Computed values

| Compound | System | Method | Remark | Net spin on all the As atoms [electrons] | Net spin on all the Ga atoms [electrons] | Net spin on all the Te atoms [electrons] |
|---|---|---|---|---|---|---|
| GaAs | defect pair of a Te-on-As substitution and a Ga monovacancy, q = -1, S = 1/2, approximate Cs symmetry | PBEsol on HSE06 geometries | sensitive to the k-mesh | 0.82 | 0.17 | 0.01 |